Within r2SCAN, Pb on the Mg site (6-fold site) in SrMg5 (P6/mmm) (Pb doping level: 6.67%) is found to have a density of electronic states g(E) within roughly 0.4 eV on either side of the Fermi level of 0.472 states/eV per atom.
A neutral Cu-on-Pd antisite in PdCuSn2 (P-3m1) (36-atom cell) was studied in r2SCAN, where its mean outward relaxation of the nearest neighbours around the defect equals -0.027 Å and its largest atomic shift in the host crystal equals 0.076 Å.